Relaxed structures from a DFT study of interstitial Li at the C core of the Frank partial of vacancy type in SiC (P63mc)

They can include metastable forms and reference structures, such as a clean host or a free molecule. Learned potentials proposed many of the starting structures, and made any amorphous part.

The defect in the dipole's cell (C360LiSi360, charge +3), relaxed in r2SCAN:
721
Lattice="15.9459 -19.0004 0.0069 16.0182 19.0004 0.1043 0 0 12.3107" pbc="T T T"
Si 17.693 -13.534 0.031
C 17.713 -11.622 0.037
Si 19.477 -8.424 0.046
Si 3.508 0.339 0.017
C 3.554 2.271 0.028
Si 21.26 -10.861 0.06
C 21.258 -8.981 0.055
C 19.492 -6.54 0.054
Si 21.244 -5.862 0.062
C 16.055 -4.065 0.058
C 21.264 -3.997 0.076
Si 17.814 -3.44 0.076
C 17.893 -1.566 0.109
C 12.742 -1.538 0.091
Si 11.048 -0.913 0.098
Si 16.155 -0.941 0.101
Si 21.36 -0.914 0.125
C 11.041 0.883 0.131
C 16.128 0.925 0.128
Si 14.391 1.542 0.118
C 8.958 2.84 0.102
Si 5.345 2.999 0.07
C 14.286 3.401 0.105
C 19.486 3.421 0.123
Si 10.728 3.739 0.1
Si 21.241 3.99 0.124
Si 16.028 4.056 0.108
C 5.351 4.931 0.063
C 10.679 5.594 0.088
Si 7.102 5.766 0.076
C 21.269 5.849 0.09
C 16.004 5.929 0.094
Si 12.455 6.372 0.088
Si 17.767 6.573 0.092
C 7.124 7.665 0.066
C 12.467 8.251 0.077
Si 10.661 8.683 0.072
Si 9.242 1.005 0.181
Si 19.538 1.553 0.179
C 21.279 0.913 0.271
C 8.056 -3.379 1.311
C 25.268 0.457 1.344
Si 8.007 -5.274 1.412
C 16.759 -16.739 1.534
C 13.224 -14.041 1.518
Si 15.019 -13.483 1.541
C 9.728 -11.113 1.508
Si 13.285 -10.832 1.534
C 13.276 -8.944 1.537
C 7.951 -8.406 1.478
Si 11.529 -8.174 1.513
C 11.549 -6.295 1.51
Si 13.366 -5.855 1.548
C 6.189 -5.677 1.473
Si 9.878 -3.085 1.513
C 2.648 -2.882 1.478
Si 4.481 -2.28 1.468
Si 24.219 -1.093 1.53
Si 0.75 0.338 1.504
Si 27.188 0.531 1.493
C 18.599 -14.174 1.574
Si 20.375 -13.46 1.596
C 15.04 -11.57 1.553
C 20.392 -11.551 1.596
Si 18.598 -10.974 1.58
C 18.602 -9.082 1.58
C 23.929 -8.742 1.599
Si 16.834 -8.453 1.567
Si 22.123 -8.296 1.596
C 16.858 -6.567 1.576
C 22.127 -6.431 1.6
Si 18.621 -5.935 1.593
Si 23.871 -5.711 1.594
C 18.663 -4.063 1.611
C 13.434 -4.004 1.572
C 23.853 -3.888 1.589
Si 15.213 -3.429 1.598
Si 20.408 -3.405 1.62
Si 25.5 -2.982 1.588
C 29.112 -2.929 1.575
C 15.307 -1.563 1.636
Si 13.587 -0.934 1.635
C 4.43 -0.321 1.564
C 30.875 -0.301 1.582
C 6.291 2.405 1.612
C 27.357 2.515 1.577
Si 2.626 2.91 1.557
Si 29.176 3.028 1.603
Si 8.016 3.325 1.634
C 11.665 3.301 1.643
C 16.89 3.437 1.65
Si 23.868 3.795 1.57
Si 13.406 3.983 1.641
C 8.019 5.221 1.62
C 23.927 5.639 1.581
C 13.364 5.834 1.629
C 18.635 5.932 1.635
Si 25.748 5.993 1.6
Si 9.772 6.099 1.624
Si 15.122 6.536 1.63
Si 20.41 6.508 1.626
C 9.797 7.98 1.613
Si 7.982 8.383 1.603
C 15.122 8.423 1.617
C 20.417 8.391 1.609
Si 23.993 8.707 1.593
Si 13.33 8.942 1.613
Si 18.657 9.081 1.612
C 13.322 10.845 1.6
C 18.65 10.984 1.6
Si 11.515 11.301 1.596
Si 22.213 11.405 1.592
Si 16.866 11.638 1.599
C 11.501 13.224 1.586
C 16.856 13.565 1.589
Si 13.226 14.094 1.582
Si 18.656 14.185 1.587
Si 14.972 16.76 1.577
C 20.503 -1.545 1.657
C 10.048 -1.246 1.652
Si 18.744 -0.938 1.654
C 8.842 -0.245 1.703
C 13.566 0.911 1.657
C 18.7 0.926 1.706
Si 11.829 1.487 1.667
Si 16.961 1.562 1.671
C 22.084 3.358 1.669
Si 18.636 4.057 1.657
Si 22.161 1.516 1.849
C 7.528 -0.719 1.995
Si 6.11 0.496 1.966
Si 7.255 -2.562 2.808
Si 24.483 1.269 2.827
C 14.027 -16.689 3.039
Si 10.638 -10.588 3.049
C 10.612 -8.702 3.047
Si 8.863 -7.887 3.013
C 8.868 -5.996 2.971
Si 10.697 -5.619 3.043
Si 5.343 -4.948 3.011
C 5.394 -2.97 2.986
Si 15.851 -16.085 3.068
C 15.901 -14.164 3.083
Si 17.694 -13.534 3.108
Si 12.374 -13.304 3.056
C 17.713 -11.622 3.114
C 12.382 -11.395 3.069
Si 15.938 -10.965 3.096
Si 21.259 -10.863 3.138
C 15.943 -9.074 3.1
C 21.258 -8.982 3.133
Si 14.188 -8.378 3.082
Si 19.477 -8.424 3.123
Si 24.802 -8.039 3.138
C 14.217 -6.502 3.089
C 19.492 -6.54 3.132
C 24.805 -6.166 3.132
Si 16 -5.936 3.114
Si 21.244 -5.862 3.14
Si 26.522 -5.269 3.131
C 16.055 -4.065 3.136
C 10.764 -3.755 3.059
Si 12.596 -3.369 3.11
Si 22.997 -3.318 3.126
C 26.493 -3.32 3.125
Si 28.166 -2.322 3.108
C 23.163 -1.423 3.098
C 1.671 -0.31 3.05
C 28.058 -0.27 3.058
Si 3.471 0.332 3.092
Si 29.948 0.361 3.111
C 3.553 2.272 3.104
Si 5.339 3.037 3.14
C 24.688 3.087 3.091
Si 26.537 3.318 3.121
C 5.349 4.946 3.134
C 26.593 5.237 3.139
Si 23.068 6.322 3.129
C 7.124 7.666 3.143
C 23.074 8.194 3.132
Si 10.661 8.683 3.15
Si 21.322 8.952 3.144
C 10.667 10.567 3.136
C 21.312 10.846 3.134
C 15.98 10.986 3.14
Si 14.18 11.556 3.136
Si 19.55 11.592 3.136
C 14.155 13.499 3.124
C 19.552 13.522 3.126
Si 15.938 14.192 3.125
C 15.907 16.123 3.118
Si 17.725 16.76 3.122
C 21.264 -3.997 3.153
Si 17.814 -3.44 3.153
C 17.893 -1.566 3.186
C 12.741 -1.539 3.173
Si 11.046 -0.918 3.187
Si 16.156 -0.941 3.179
Si 21.36 -0.914 3.203
C 11.037 0.879 3.213
C 16.129 0.925 3.205
Si 14.393 1.543 3.195
C 8.957 2.839 3.178
C 14.286 3.402 3.182
C 19.486 3.421 3.2
Si 10.73 3.741 3.179
Si 21.241 3.991 3.202
Si 16.028 4.056 3.185
C 10.678 5.595 3.165
Si 7.106 5.77 3.152
C 21.27 5.849 3.168
C 16.004 5.929 3.171
Si 12.455 6.373 3.166
Si 17.767 6.574 3.17
C 12.467 8.251 3.155
C 17.768 8.467 3.154
Si 15.992 9.081 3.153
C 21.279 0.913 3.349
Si 9.242 1.004 3.287
Si 19.538 1.553 3.257
C 8.076 -3.413 4.384
Si 6.148 0.504 4.371
C 25.267 0.457 4.421
Si 8.017 -5.295 4.491
Si 4.461 -2.3 4.526
C 16.76 -16.739 4.611
C 13.224 -14.041 4.596
Si 15.02 -13.483 4.619
C 15.04 -11.57 4.63
C 9.729 -11.113 4.585
Si 13.285 -10.833 4.612
C 13.277 -8.945 4.615
Si 16.835 -8.454 4.644
C 7.952 -8.407 4.556
Si 11.529 -8.175 4.591
C 11.551 -6.297 4.588
Si 13.367 -5.855 4.626
C 6.192 -5.677 4.553
Si 9.886 -3.086 4.591
C 2.639 -2.887 4.553
Si 24.219 -1.093 4.608
C 4.412 -0.319 4.642
Si 0.75 0.339 4.585
Si 27.188 0.531 4.571
Si 2.626 2.913 4.637
Si 23.868 3.795 4.648
C 18.6 -14.174 4.651
Si 20.378 -13.466 4.681
C 20.393 -11.555 4.676
Si 18.599 -10.976 4.658
C 18.602 -9.084 4.658
C 23.929 -8.742 4.677
Si 22.123 -8.296 4.673
C 16.858 -6.568 4.654
C 22.127 -6.431 4.677
Si 18.621 -5.935 4.671
Si 23.871 -5.711 4.671
C 18.662 -4.063 4.689
C 13.435 -4.005 4.65
C 23.853 -3.888 4.666
Si 15.214 -3.43 4.676
Si 20.408 -3.405 4.698
Si 25.5 -2.982 4.665
C 29.113 -2.929 4.653
C 15.31 -1.563 4.713
C 20.503 -1.545 4.735
C 10.02 -1.242 4.73
Si 13.59 -0.935 4.712
Si 18.743 -0.938 4.732
C 30.876 -0.301 4.661
C 13.569 0.911 4.733
Si 11.833 1.489 4.748
Si 16.96 1.562 4.749
C 6.287 2.425 4.688
C 27.357 2.515 4.654
Si 29.176 3.028 4.681
Si 8.014 3.329 4.714
C 11.666 3.302 4.72
C 16.89 3.437 4.727
C 22.084 3.358 4.746
Si 13.406 3.984 4.719
Si 18.636 4.057 4.734
C 8.02 5.223 4.696
C 23.927 5.639 4.659
C 13.364 5.834 4.707
C 18.635 5.932 4.712
Si 25.748 5.993 4.678
Si 9.773 6.1 4.702
Si 15.122 6.536 4.707
Si 20.41 6.508 4.704
C 9.797 7.981 4.691
Si 7.982 8.383 4.682
C 15.122 8.423 4.694
C 20.417 8.391 4.686
Si 23.993 8.706 4.671
Si 13.33 8.942 4.691
Si 18.657 9.081 4.69
C 13.322 10.845 4.677
C 18.65 10.985 4.678
Si 11.515 11.301 4.673
Si 22.213 11.403 4.671
Si 16.865 11.637 4.677
C 11.501 13.224 4.663
C 16.855 13.563 4.666
Si 13.226 14.093 4.659
Si 18.653 14.179 4.663
Si 14.972 16.76 4.655
C 8.797 -0.216 4.822
C 18.699 0.926 4.784
Si 22.161 1.516 4.926
C 7.44 -0.73 5.064
Si 7.296 -2.59 5.858
Si 24.483 1.269 5.904
C 14.027 -16.69 6.117
Si 15.851 -16.084 6.146
Si 12.374 -13.305 6.134
C 12.382 -11.396 6.146
Si 10.638 -10.589 6.127
C 10.614 -8.703 6.126
Si 8.865 -7.891 6.093
C 8.871 -6.004 6.052
Si 10.698 -5.621 6.121
Si 5.345 -4.948 6.093
C 10.765 -3.757 6.137
C 5.392 -2.953 6.071
C 1.683 -0.308 6.131
C 28.057 -0.27 6.136
C 15.901 -14.164 6.16
Si 17.693 -13.534 6.186
C 17.713 -11.622 6.192
Si 15.938 -10.965 6.174
Si 21.26 -10.862 6.215
C 15.943 -9.074 6.178
C 21.258 -8.981 6.21
Si 14.188 -8.378 6.16
Si 19.477 -8.424 6.201
Si 24.802 -8.039 6.215
C 14.217 -6.502 6.167
C 19.492 -6.54 6.209
C 24.805 -6.166 6.21
Si 15.999 -5.936 6.192
Si 21.244 -5.862 6.217
Si 26.522 -5.269 6.209
C 16.055 -4.066 6.214
C 21.264 -3.997 6.231
Si 12.596 -3.369 6.187
Si 17.814 -3.44 6.231
Si 22.997 -3.318 6.203
C 26.493 -3.321 6.203
Si 28.165 -2.323 6.186
C 12.741 -1.539 6.246
C 23.163 -1.423 6.176
Si 3.484 0.362 6.173
Si 29.945 0.361 6.189
C 3.553 2.277 6.184
Si 5.352 2.989 6.228
C 24.688 3.087 6.169
Si 26.537 3.318 6.199
C 5.353 4.923 6.217
C 26.593 5.237 6.217
C 10.679 5.595 6.243
Si 7.103 5.765 6.232
C 21.27 5.849 6.245
C 16.004 5.929 6.249
Si 23.069 6.322 6.207
Si 12.455 6.372 6.244
Si 17.767 6.573 6.248
C 7.124 7.664 6.221
C 23.075 8.194 6.21
C 12.467 8.251 6.232
C 17.768 8.467 6.231
Si 10.661 8.683 6.228
Si 21.322 8.951 6.221
Si 15.992 9.08 6.23
C 10.667 10.567 6.214
C 21.312 10.844 6.212
C 15.979 10.985 6.217
Si 14.18 11.555 6.214
Si 19.55 11.591 6.214
C 14.154 13.499 6.201
C 19.553 13.525 6.205
Si 15.938 14.192 6.203
C 15.909 16.124 6.196
Si 17.726 16.763 6.202
C 17.893 -1.566 6.264
Li 5.766 -0.862 6.262
Si 11.044 -0.912 6.255
Si 16.156 -0.941 6.257
Si 21.36 -0.914 6.281
C 11.046 0.885 6.287
C 16.128 0.925 6.283
Si 9.243 1.002 6.342
Si 14.392 1.542 6.274
Si 19.538 1.553 6.335
C 8.958 2.842 6.259
C 14.285 3.401 6.26
C 19.486 3.421 6.278
Si 10.726 3.74 6.258
Si 21.241 3.991 6.28
Si 16.028 4.056 6.263
C 21.279 0.913 6.426
C 8.072 -3.42 7.457
C 25.268 0.457 7.499
C 7.952 -8.407 7.635
C 6.191 -5.68 7.631
Si 8.017 -5.296 7.57
C 2.627 -2.892 7.637
Si 27.188 0.53 7.649
C 16.758 -16.739 7.688
C 18.599 -14.173 7.729
C 13.224 -14.041 7.674
Si 15.02 -13.483 7.697
C 15.04 -11.57 7.708
C 9.729 -11.113 7.663
Si 18.599 -10.975 7.735
Si 13.285 -10.833 7.69
C 18.602 -9.083 7.736
C 13.277 -8.944 7.693
Si 16.835 -8.454 7.722
Si 11.529 -8.175 7.67
C 16.858 -6.568 7.732
C 11.55 -6.296 7.667
Si 13.366 -5.855 7.704
Si 18.621 -5.935 7.748
Si 23.871 -5.711 7.749
C 13.434 -4.004 7.729
C 23.853 -3.888 7.744
Si 9.882 -3.087 7.668
Si 25.5 -2.981 7.743
C 29.112 -2.93 7.73
Si 4.437 -2.324 7.671
Si 24.219 -1.094 7.685
C 4.43 -0.316 7.723
C 30.873 -0.301 7.736
Si 0.745 0.339 7.661
C 27.357 2.515 7.732
Si 2.625 2.914 7.716
Si 23.868 3.795 7.725
C 23.927 5.639 7.737
Si 22.212 11.402 7.749
C 11.501 13.224 7.741
C 16.852 13.561 7.744
Si 13.226 14.093 7.737
Si 18.649 14.173 7.745
Si 14.971 16.76 7.733
Si 20.377 -13.463 7.751
C 20.392 -11.554 7.751
C 23.929 -8.742 7.755
Si 22.123 -8.297 7.751
C 22.127 -6.431 7.755
C 18.662 -4.063 7.767
Si 15.213 -3.429 7.754
Si 20.408 -3.405 7.776
C 15.307 -1.563 7.791
C 20.503 -1.545 7.812
C 10.037 -1.245 7.801
Si 13.586 -0.934 7.79
Si 18.744 -0.938 7.809
C 13.568 0.911 7.813
Si 11.831 1.487 7.822
Si 16.96 1.562 7.827
C 6.293 2.412 7.783
Si 29.176 3.028 7.759
Si 8.017 3.327 7.794
C 11.665 3.301 7.799
C 16.89 3.437 7.805
C 22.084 3.358 7.824
Si 13.405 3.983 7.797
Si 18.636 4.057 7.812
C 8.019 5.223 7.776
C 13.364 5.834 7.785
C 18.635 5.932 7.79
Si 25.748 5.993 7.756
Si 9.772 6.099 7.78
Si 15.122 6.536 7.785
Si 20.41 6.508 7.782
C 9.797 7.981 7.768
Si 7.982 8.383 7.759
C 15.122 8.423 7.772
C 20.417 8.391 7.764
Si 23.993 8.706 7.75
Si 13.33 8.942 7.769
Si 18.657 9.08 7.767
C 13.322 10.845 7.755
C 18.649 10.984 7.755
Si 11.515 11.3 7.751
Si 16.864 11.635 7.754
C 8.827 -0.22 7.855
C 18.7 0.926 7.861
C 7.479 -0.737 8.042
Si 22.161 1.516 8.004
Si 6.123 0.531 8.247
Si 7.245 -2.567 8.909
Si 24.483 1.269 8.982
C 8.867 -5.997 9.134
C 14.027 -16.69 9.195
Si 15.851 -16.085 9.225
C 15.901 -14.164 9.239
Si 12.374 -13.305 9.211
C 12.382 -11.395 9.224
Si 10.638 -10.588 9.205
C 10.612 -8.702 9.204
Si 14.188 -8.378 9.238
Si 8.863 -7.887 9.173
C 14.217 -6.502 9.245
Si 10.695 -5.617 9.201
Si 5.34 -4.953 9.172
C 10.759 -3.753 9.218
C 5.386 -2.98 9.151
C 1.664 -0.312 9.203
C 28.058 -0.27 9.214
C 24.688 3.087 9.247
Si 17.694 -13.534 9.264
C 17.713 -11.622 9.27
Si 15.938 -10.965 9.252
Si 21.259 -10.863 9.293
C 15.943 -9.074 9.256
C 21.258 -8.982 9.288
Si 19.477 -8.424 9.279
Si 24.802 -8.039 9.293
C 19.492 -6.54 9.287
C 24.805 -6.166 9.287
Si 15.999 -5.936 9.27
Si 21.244 -5.862 9.295
Si 26.522 -5.269 9.286
C 16.055 -4.066 9.292
C 21.264 -3.997 9.309
Si 12.593 -3.368 9.266
Si 17.814 -3.44 9.309
Si 22.997 -3.318 9.281
C 26.493 -3.321 9.281
Si 28.166 -2.323 9.264
C 17.893 -1.566 9.342
C 12.739 -1.538 9.327
C 23.163 -1.423 9.253
Si 11.041 -0.916 9.335
Si 16.156 -0.941 9.334
Si 3.462 0.332 9.254
Si 29.947 0.361 9.268
C 3.55 2.272 9.259
C 8.957 2.838 9.335
Si 5.338 3.039 9.308
Si 26.537 3.318 9.277
C 14.286 3.401 9.338
Si 10.727 3.738 9.335
Si 16.028 4.056 9.341
C 5.347 4.948 9.294
C 26.593 5.237 9.295
C 10.678 5.594 9.321
Si 7.105 5.77 9.309
C 21.269 5.849 9.323
C 16.004 5.929 9.327
Si 23.068 6.322 9.285
Si 12.455 6.372 9.322
Si 17.767 6.573 9.325
C 7.124 7.667 9.299
C 23.074 8.193 9.288
C 12.467 8.251 9.31
C 17.768 8.467 9.309
Si 10.661 8.683 9.305
Si 21.322 8.951 9.3
Si 15.992 9.08 9.308
C 10.667 10.567 9.292
C 21.311 10.845 9.29
C 15.979 10.985 9.296
Si 14.18 11.555 9.291
Si 19.549 11.589 9.293
C 14.153 13.498 9.279
C 19.549 13.519 9.282
Si 15.936 14.19 9.282
C 15.902 16.121 9.275
Si 17.716 16.759 9.288
Si 21.36 -0.914 9.359
C 11.037 0.88 9.365
C 16.129 0.925 9.361
Si 9.235 0.994 9.409
Si 14.393 1.542 9.351
Si 19.538 1.553 9.412
C 19.486 3.421 9.356
Si 21.241 3.99 9.357
C 21.279 0.913 9.504
C 8.051 -3.375 10.535
Si 8.006 -5.273 10.645
Si 6.102 0.473 10.625
C 25.268 0.457 10.577
C 9.728 -11.113 10.741
C 7.951 -8.407 10.713
Si 11.529 -8.174 10.747
C 11.549 -6.295 10.744
C 6.189 -5.679 10.709
Si 9.87 -3.078 10.746
C 2.639 -2.887 10.709
Si 4.466 -2.281 10.712
Si 0.752 0.338 10.745
Si 27.188 0.53 10.726
C 16.759 -16.74 10.767
C 18.599 -14.174 10.808
C 13.224 -14.041 10.751
Si 15.019 -13.483 10.774
Si 20.376 -13.462 10.837
C 15.04 -11.57 10.786
C 20.392 -11.553 10.831
Si 18.598 -10.974 10.813
Si 13.285 -10.832 10.767
C 18.602 -9.083 10.813
C 13.276 -8.944 10.771
C 23.929 -8.742 10.833
Si 16.834 -8.453 10.8
Si 22.123 -8.296 10.829
C 16.858 -6.567 10.809
C 22.127 -6.431 10.833
Si 13.366 -5.855 10.782
Si 18.621 -5.935 10.826
Si 23.871 -5.711 10.826
C 18.663 -4.063 10.845
C 13.434 -4.004 10.806
C 23.853 -3.888 10.822
Si 15.213 -3.429 10.831
Si 25.5 -2.982 10.821
C 29.111 -2.929 10.809
Si 24.219 -1.093 10.763
C 4.381 -0.328 10.793
C 30.876 -0.301 10.818
C 27.357 2.515 10.81
Si 2.626 2.909 10.796
Si 29.176 3.028 10.836
Si 23.868 3.795 10.803
C 23.927 5.639 10.815
Si 25.748 5.993 10.834
C 9.797 7.98 10.846
Si 7.982 8.383 10.838
C 15.122 8.423 10.85
C 20.416 8.391 10.842
Si 23.993 8.706 10.828
Si 13.33 8.942 10.846
Si 18.657 9.08 10.845
C 13.322 10.845 10.833
C 18.649 10.983 10.834
Si 11.515 11.301 10.829
Si 22.213 11.404 10.827
Si 16.865 11.637 10.832
C 11.5 13.224 10.819
C 16.853 13.563 10.822
Si 13.226 14.093 10.816
Si 18.652 14.181 10.821
Si 14.971 16.76 10.813
Si 20.408 -3.405 10.853
C 15.309 -1.563 10.868
C 20.503 -1.545 10.89
C 10.022 -1.238 10.887
Si 13.589 -0.934 10.866
Si 18.743 -0.938 10.887
C 13.568 0.911 10.889
C 18.7 0.926 10.939
Si 11.83 1.487 10.897
Si 16.96 1.562 10.905
C 6.278 2.424 10.859
Si 8.009 3.323 10.868
C 11.666 3.301 10.875
C 16.89 3.437 10.883
C 22.084 3.358 10.902
Si 13.405 3.983 10.874
Si 18.636 4.057 10.89
C 8.018 5.221 10.853
C 13.364 5.833 10.863
C 18.635 5.932 10.868
Si 9.771 6.099 10.857
Si 15.122 6.536 10.863
Si 20.41 6.508 10.86
C 8.803 -0.214 10.962
Si 22.161 1.516 11.082
C 7.455 -0.701 11.267
Si 7.233 -2.541 12.016
Si 24.483 1.269 12.06
Si 8.862 -7.882 12.248
C 8.864 -5.988 12.207
Si 5.339 -4.942 12.246
C 5.385 -2.968 12.222
C 14.026 -16.69 12.272
Si 15.851 -16.085 12.302
C 15.9 -14.164 12.316
Si 12.374 -13.304 12.289
C 12.382 -11.395 12.302
Si 15.938 -10.965 12.329
Si 10.637 -10.587 12.282
C 15.943 -9.074 12.333
C 10.611 -8.7 12.281
Si 14.188 -8.378 12.315
C 14.217 -6.502 12.322
Si 16 -5.936 12.347
Si 10.694 -5.616 12.276
C 10.757 -3.752 12.291
Si 12.593 -3.368 12.342
Si 28.165 -2.323 12.342
C 23.163 -1.423 12.331
C 1.686 -0.307 12.289
C 28.057 -0.27 12.291
Si 29.946 0.361 12.345
C 24.688 3.087 12.324
Si 24.802 -8.039 12.371
C 24.805 -6.166 12.365
Si 26.521 -5.269 12.364
Si 22.997 -3.318 12.359
C 26.492 -3.321 12.358
Si 26.537 3.318 12.354
C 26.593 5.237 12.373
Si 23.068 6.322 12.362
C 23.074 8.193 12.365
C 17.768 8.467 12.387
Si 21.322 8.952 12.377
Si 15.992 9.081 12.386
C 10.667 10.567 12.369
C 21.311 10.845 12.368
C 15.979 10.986 12.374
Si 14.18 11.556 12.369
Si 19.549 11.592 12.37
C 14.155 13.499 12.357
C 19.55 13.522 12.359
Si 15.938 14.193 12.359
C 15.909 16.124 12.352
Si 17.73 16.764 12.361
